With r2SCAN meta-GGA, we obtain for indium silicide (InSi6) in R3, rhombohedral a formation energy of 0.17 eV atom⁻¹.

With r2SCAN meta-GGA, we obtain for copper scandium oxide (CuSc3O6) in Cmmm, orthorhombic a formation energy of -3.01 eV atom⁻¹.

Calculations on Cs4NaPbNS3 in C2/m with r2SCAN meta-GGA yield a formation energy of -0.92 eV atom⁻¹.

With r2SCAN meta-GGA, we obtain for erbium hafnium zinc silicide (ErHfZnSi2) in Pmmn, orthorhombic a formation energy of -0.71 eV atom⁻¹.

With r2SCAN meta-GGA, we obtain for bismuth tin sulfide (Bi2SnS5) in C2/m, monoclinic a formation energy of -0.43 eV atom⁻¹.

Calculations on VCrGe2 in Cm with r2SCAN meta-GGA yield a formation energy of -0.11 eV atom⁻¹.

Calculations on InTaO2 in P21/c with r2SCAN meta-GGA yield a formation energy of -2.10 eV atom⁻¹.

Calculations on Sc4B3Bi in P321, trigonal with r2SCAN meta-GGA yield a formation energy of -0.60 eV atom⁻¹.

With r2SCAN meta-GGA, we obtain for Fe6AlSi in P4/mmm a formation energy of -0.18 eV atom⁻¹.

With HSE06 hybrid DFT, we obtain for bismuth uranium oxide (BiUO4) in R-3m, rhombohedral a formation energy of -2.55 eV atom⁻¹.

With r2SCAN+rVV10, we obtain for Sn2WO4 in P21/c a formation energy of -1.72 eV atom⁻¹.

Calculations on intermetallic SrLaMo in Pbcm, orthorhombic with r2SCAN meta-GGA yield a formation energy of 0.07 eV atom⁻¹.

Calculations on AgAsSe3 in P-1, triclinic with r2SCAN+rVV10 yield a formation energy of -0.07 eV atom⁻¹.

With r2SCAN meta-GGA, we obtain for scandium hafnium nitride (ScHf3N5) in Cm, monoclinic (no spin) a formation energy of -1.91 eV atom⁻¹.

Calculations on ruthenium phosphide (Ru3P4) in P21/m, monoclinic with r2SCAN+rVV10 yield a formation energy of -0.53 eV atom⁻¹.

With r2SCAN+U, we obtain for nickel chromium zirconium oxide (NiCr2ZrO6) in P2/c, monoclinic a formation energy of -2.53 eV atom⁻¹.